First-principles data

Ca7CoCu16O32 in P1 / r2SCAN+U (remark: the magnetic order is undecided) / largest atomic moment: 2.68 μB / magnetisation: 0.06 T / lead of parallel spins over the best other order: 0.0 meV per magnetic atom